Simulation summary

r²SCAN+D3(BJ) predicts that hexagonal W3NbSe8 [P-6m2] has a volumetric mass density of 8.458 g/cc, a mean nearest-neighbour (NN) spacing of 2.546 Å, a unit-cell parameter a of 3.337 Å, a c-axis length of 25.97 Å and a mean bond length between the Nb site and its 6 nearest neighbours of 2.571 Å.
PBEsol gives rhombohedral CdSc4P4Se [R3m] a calculated band gap of 1.31 eV.
rVV10 gives GeH3F2NOS [P-1] (at 0.5 GPa) a cell volume per atom of 12.9 Å³ per atom.
PET-OMAD-S (machine-learned potential) gives Ti3VC2N2 [R-3m] a shear modulus (VRH average) of 172.3 GPa, a Young's modulus (Voigt–Reuss–Hill average) of 427.3 GPa, an elastic constant C11 of 493.1 GPa, an elastic constant C12 of 148.3 GPa, an elastic constant C13 of 180.6 GPa and an elastic constant C33 of 460.2 GPa.